Simulation summary

* monoclinic HfO2 in P21/c, Y on Hf's site next to Zr on Hf's site, charge +1, spin 1, about C1 symmetry, nucleus: O with 3 Hf at 2.06 to 2.16 Å, 2.6 Å from the atom with the most spin: PBEsol on HSE06 geometries isotropic ¹⁷O hyperfine coupling a -5.58 MHz, axial ¹⁷O hyperfine coupling b (A∥ = a + 2b) -9.53 MHz, quadrupole coupling eQVzz/h of ¹⁷O -1.71 MHz, net spin on the atom (in its Voronoi cell) 0.123 electrons
* corundum (Al2O3), Va_Al-Ga_Al complex, charge -2, spin 1/2, about C1 symmetry, nucleus: O with 4 Al at 1.86 to 2.04 Å, 2.48 Å from the atom with the most spin: r²SCAN on HSE06 geometries (remark: in a test radical the isotropic part was over 25% off the all-electron value) isotropic ¹⁷O hyperfine coupling a -23.4 MHz, axial ¹⁷O hyperfine coupling b (A∥ = a + 2b) -23.4 MHz
* beta-Ga2O3 in C2/m, Mg on Ga's site next to Mg on Ga's site, charge +1, spin 3/2, on the Ga site with 6 O at a mean 2.00 Å and the Ga site with 6 O at a mean 2.00 Å, about C1 symmetry, nucleus: O with 2 Ga at 1.91 to 2.12 Å and 1 Mg at 2.15 Å, with the most spin: HSE06 isotropic ¹⁷O hyperfine coupling a -17.2 MHz, axial ¹⁷O hyperfine coupling b (A∥ = a + 2b) -43.4 MHz, quadrupole coupling eQVzz/h of ¹⁷O -14.2 MHz, field-gradient asymmetry η 0.40, net spin on the atom (in its Voronoi cell) 0.885 electrons, net s spin on the atom (in its PAW sphere) 0.013 electrons
* MgO, Pd_Mg, charge -1, spin 1/2, about D4h symmetry, nucleus: O with 5 Mg at 1.92 to 2.08 Å and 1 Pd at 2.38 Å, 2.38 Å from the atom with the most spin, mean of 2 alike: DD-PBE0 on HSE06 geometries isotropic ¹⁷O hyperfine coupling a 7.93 MHz, axial ¹⁷O hyperfine coupling b (A∥ = a + 2b) 0.06 MHz, quadrupole coupling eQVzz/h of ¹⁷O 0.76 MHz, net spin on the atom (in its Voronoi cell) -0.008 electrons
* rutile GeO2 in P42/mnm, Ir on Ge's site, charge 0, spin 1/2, about D2h symmetry, nucleus: O with 2 Ge at 1.88 Å and 1 Ir at 1.94 Å, 1.94 Å from the atom with the most spin, mean of 2 alike: DD-PBE0 on HSE06 geometries isotropic ¹⁷O hyperfine coupling a -6.59 MHz, axial ¹⁷O hyperfine coupling b (A∥ = a + 2b) -14.8 MHz, quadrupole coupling eQVzz/h of ¹⁷O 6.86 MHz, net spin on the atom (in its Voronoi cell) 0.086 electrons
* HfZrO4 in Pc, no. 7, Mn_Hf, polar orthorhombic phase, Hf and Zr in alternate (001) planes, charge +1, spin 2, about C1 symmetry, nucleus: O with 2 Hf at 2.01 to 2.23 Å and 1 Zr at 2.16 Å, 4.01 Å from the atom with the most spin: r²SCAN on HSE06 geometries (remark: a state with opposed spins is lower; the ground state is unsure; in a test radical the isotropic part was over 25% off the all-electron value) isotropic ¹⁷O hyperfine coupling a -3.14 MHz, axial ¹⁷O hyperfine coupling b (A∥ = a + 2b) -2.81 MHz
* hafnon (HfSiO4), La_Hf, charge 0, spin 1/2, about C1 symmetry, nucleus: O with 1 Si at 1.59 Å, 1 Hf at 2.11 Å and 1 La at 2.45 Å, 2.41 Å from the atom with the most spin: r²SCAN on HSE06 geometries (remark: the defect's images may have set the spin's place; in a test radical the isotropic part was over 25% off the all-electron value) isotropic ¹⁷O hyperfine coupling a -10.5 MHz, axial ¹⁷O hyperfine coupling b (A∥ = a + 2b) -18.5 MHz
* low quartz (SiO2), Cu_i-C_O complex, charge +2, spin 1/2, about C1 symmetry, nucleus: O with 2 Si at 1.69 to 1.70 Å and 1 Cu at 1.89 Å, 3.24 Å from the atom with the most spin: HSE06 (remark: may be spin-contaminated) isotropic ¹⁷O hyperfine coupling a 17.5 MHz, axial ¹⁷O hyperfine coupling b (A∥ = a + 2b) 4.96 MHz, quadrupole coupling eQVzz/h of ¹⁷O 5.66 MHz, field-gradient asymmetry η 0.31, net spin on the atom (in its Voronoi cell) -0.023 electrons, net s spin on the atom (in its PAW sphere) -0.002 electrons
* monoclinic ZrO2, Si_Zr-F_O complex, charge 0, spin 1/2, on the O site with 4 Zr at a mean 2.21 Å, about C1 symmetry, nucleus: O with 1 Si at 1.68 Å and 2 Zr at 2.15 Å, 1.68 Å from the atom with the most spin: DD-PBE0 on HSE06 geometries (remark: this charge is never the stable one) isotropic ¹⁷O hyperfine coupling a -27.9 MHz, axial ¹⁷O hyperfine coupling b (A∥ = a + 2b) -7.95 MHz, quadrupole coupling eQVzz/h of ¹⁷O 2.34 MHz, net spin on the atom (in its Voronoi cell) 0.046 electrons
* hexagonal La2O3 in P-3m1, Mn on La's site, charge +1, spin 3/2, about Cs symmetry, nucleus: O with 1 Mn at 1.79 Å and 3 La at 2.55 to 2.70 Å, 1.79 Å from the atom with the most spin, mean of 2 alike: HSE06 (remark: this charge is never the stable one) isotropic ¹⁷O hyperfine coupling a -4.73 MHz, axial ¹⁷O hyperfine coupling b (A∥ = a + 2b) 7.44 MHz, quadrupole coupling eQVzz/h of ¹⁷O -4.84 MHz, field-gradient asymmetry η 0.25, net spin on the atom (in its Voronoi cell) 0.044 electrons, net s spin on the atom (in its PAW sphere) 0.002 electrons
* bixbyite In2O3 in Ia-3, no. 206, As_O, charge +2, spin 1/2, about C1 symmetry, nucleus: O with 4 In at 2.12 to 2.25 Å, 2.95 Å from the atom with the most spin: DD-PBE0 on HSE06 geometries (remark: this charge is never the stable one) isotropic ¹⁷O hyperfine coupling a -17.3 MHz, axial ¹⁷O hyperfine coupling b (A∥ = a + 2b) -9.10 MHz, quadrupole coupling eQVzz/h of ¹⁷O 2.03 MHz, net spin on the atom (in its Voronoi cell) 0.056 electrons
* sinoite (Si2N2O), B_Si-B_Si complex, charge -1, spin 1/2, about C1 symmetry, nucleus: O with 1 B at 1.46 Å and 1 Si at 1.61 Å, 2.47 Å from the atom with the most spin: r²SCAN on HSE06 geometries (remark: in a test radical the isotropic part was over 25% off the all-electron value) isotropic ¹⁷O hyperfine coupling a -22.4 MHz, axial ¹⁷O hyperfine coupling b (A∥ = a + 2b) -6.08 MHz
* cubic Y2O3 in Ia-3, no. 206, H_i-Ge_Y complex, charge +1, spin 1/2, on the Y site with 6 O at a mean 2.28 Å, about C1 symmetry, nucleus: O with 1 Ge at 1.81 Å and 3 Y at 2.33 to 2.53 Å, 1.81 Å from the atom with the most spin: DD-PBE0 on HSE06 geometries (remark: this charge is never the stable one) isotropic ¹⁷O hyperfine coupling a -31.4 MHz, axial ¹⁷O hyperfine coupling b (A∥ = a + 2b) -11.2 MHz, quadrupole coupling eQVzz/h of ¹⁷O -5.80 MHz, net spin on the atom (in its Voronoi cell) 0.065 electrons
* anatase (TiO2), Cr_Ti, charge +2, spin 1, about Cs symmetry, nucleus: O with 1 Cr at 1.87 Å and 2 Ti at 2.00 to 2.01 Å, 1.87 Å from the atom with the most spin, mean of 2 alike: r²SCAN on HSE06 geometries (remark: a lower, rearranged state exists; the ground state is unsure; in a test radical the isotropic part was over 25% off the all-electron value) isotropic ¹⁷O hyperfine coupling a -8.13 MHz, axial ¹⁷O hyperfine coupling b (A∥ = a + 2b) -5.72 MHz